DFT results

BeNi (space group Pm-3m), (110) surface, 7.3 Å film / r²SCAN / average nearest-neighbor distance: 2.217 angstrom / distance between the top and bottom atomic planes of the slab: 5.583 angstrom / shortest interatomic distance: 2.196 angstrom
AlNbN2 (space group R-3m), (11-20) surface, 7.2 Å film / r²SCAN / average nearest-neighbor distance: 2.000 angstrom / distance between the top and bottom atomic planes of the slab: 5.802 angstrom / shortest interatomic distance: 1.910 angstrom
IrO2, thin (100)-oriented layer, thickness ~11 Å, S replacing the outermost O atoms / GGA-PBEsol / average nearest-neighbor distance: 1.993 angstrom / out-of-plane distance between the outermost atoms: 11.83 angstrom / distance from a substituent to the closest unsubstituted atom of the slab: 2.168 angstrom
sphalerite ZnTe, (110) facet, t_film = 13.1 Å / r²SCAN / average nearest-neighbor distance: 2.609 angstrom / distance between the top and bottom atomic planes of the slab: 11.20 angstrom / shortest interatomic distance: 2.585 angstrom
CaGe, (001) film, about 8 Å thick, with Sc for the outermost Ca / LDA / average nearest-neighbor distance: 2.704 angstrom / out-of-plane distance between the outermost atoms: 6.162 angstrom / distance from a substituent to the closest unsubstituted atom of the slab: 2.834 angstrom
monoclinic ordered Hf0.5Zr0.5S2 (space group C2/m), 2D form, layer number N = 1 / r²SCAN+D3(BJ) / average nearest-neighbor distance: 2.547 angstrom / out-of-plane distance between the outermost atoms: 2.880 angstrom / unit cell dimension a: 3.658 angstrom / b-axis lattice constant: 6.334 angstrom
orthorhombic Pb3SSe2 (space group Immm), (001) facet, t_film = 19.2 Å / r²SCAN / average nearest-neighbor distance: 2.949 angstrom / distance between the top and bottom atomic planes of the slab: 17.26 angstrom / shortest interatomic distance: 2.805 angstrom
orthorhombic CuNi2Co (space group Pmm2), (110) facet, t_film = 8.0 Å / GGA-PBEsol / average nearest-neighbor distance: 2.399 angstrom / distance between the top and bottom atomic planes of the slab: 6.188 angstrom / shortest interatomic distance: 2.348 angstrom
antifluorite Li2Se (space group Fm-3m), (111) surface, 13.7 Å film / GGA-PBEsol / average nearest-neighbor distance: 2.564 angstrom / distance between the top and bottom atomic planes of the slab: 11.76 angstrom / shortest interatomic distance: 2.529 angstrom
As (space group Cmce), sheet, 5 layers / PBE+D3(BJ) / average nearest-neighbor distance: 2.485 angstrom / out-of-plane distance between the outermost atoms: 24.09 angstrom / avg. interlayer spacing: 5.415 angstrom
NaLaTe2 (space group R-3m), (10-10) surface, 7.9 Å film / r²SCAN / average nearest-neighbor distance: 3.091 angstrom / distance between the top and bottom atomic planes of the slab: 7.073 angstrom / shortest interatomic distance: 3.017 angstrom
orthorhombic Ta3Hf2C5 (space group Immm), (010) facet, t_film = 6.8 Å / GGA-PBEsol / average nearest-neighbor distance: 2.183 angstrom / distance between the top and bottom atomic planes of the slab: 4.626 angstrom / shortest interatomic distance: 2.063 angstrom
HfTiSi4 (space group Amm2), (010) surface, 5.4 Å film / GGA-PBEsol / average nearest-neighbor distance: 2.505 angstrom / distance between the top and bottom atomic planes of the slab: 3.838 angstrom / shortest interatomic distance: 2.374 angstrom
tetragonal NiRuHf2 (space group P4/mmm), (110) facet, t_film = 6.7 Å / GGA-PBEsol / average nearest-neighbor distance: 2.666 angstrom / distance between the top and bottom atomic planes of the slab: 4.549 angstrom / shortest interatomic distance: 2.563 angstrom
rhombohedral C (space group R-3m), 2D form, 4L / rev-vdW-DF2 / average nearest-neighbor distance: 1.423 angstrom / out-of-plane distance between the outermost atoms: 10.30 angstrom / avg. interlayer spacing: 3.432 angstrom
rhombohedral YTlS2 (space group R-3m), (11-20) facet, t_film = 5.9 Å / r²SCAN / average nearest-neighbor distance: 2.773 angstrom / distance between the top and bottom atomic planes of the slab: 4.207 angstrom / shortest interatomic distance: 2.591 angstrom
stage-2 LiC12, 2D form, 2L / PBE+D3(BJ) / average nearest-neighbor distance: 1.499 angstrom / out-of-plane distance between the outermost atoms: 10.70 angstrom / avg. interlayer spacing: 6.991 angstrom
TaW (space group Cmmm), (010) surface, 4.6 Å film / GGA-PBE / average nearest-neighbor distance: 2.679 angstrom / distance between the top and bottom atomic planes of the slab: 2.307 angstrom / shortest interatomic distance: 2.563 angstrom
tetragonal NbP (space group I4_1md), (100) facet, t_film = 8.4 Å / GGA-PBE / average nearest-neighbor distance: 2.473 angstrom / distance between the top and bottom atomic planes of the slab: 6.644 angstrom / shortest interatomic distance: 2.395 angstrom
orthorhombic ordered Zr0.5Ti0.5Si (space group Pmn2_1), (100) facet, t_film = 7.5 Å / GGA-PBE / average nearest-neighbor distance: 2.506 angstrom / distance between the top and bottom atomic planes of the slab: 5.752 angstrom / shortest interatomic distance: 2.385 angstrom
trigonal ordered Hg0.5Zn0.5O (space group P3m1), (11-20) facet, t_film = 5.0 Å / GGA-PBEsol / average nearest-neighbor distance: 1.906 angstrom / distance between the top and bottom atomic planes of the slab: 3.602 angstrom / shortest interatomic distance: 1.819 angstrom
tetragonal Co2BaAs2 (space group I4/mmm), (101) facet, t_film = 3.7 Å / GGA-PBEsol / average nearest-neighbor distance: 2.456 angstrom / distance between the top and bottom atomic planes of the slab: 2.672 angstrom / shortest interatomic distance: 2.249 angstrom
LaIr2As2 (space group P4/nmm), (100) surface, 6.5 Å film / GGA-PBE / average nearest-neighbor distance: 2.600 angstrom / distance between the top and bottom atomic planes of the slab: 4.779 angstrom / shortest interatomic distance: 2.416 angstrom
cubic NiTaSi (space group F-43m), (110) facet, t_film = 6.0 Å / GGA-PBEsol / average nearest-neighbor distance: 2.369 angstrom / distance between the top and bottom atomic planes of the slab: 4.132 angstrom / shortest interatomic distance: 2.314 angstrom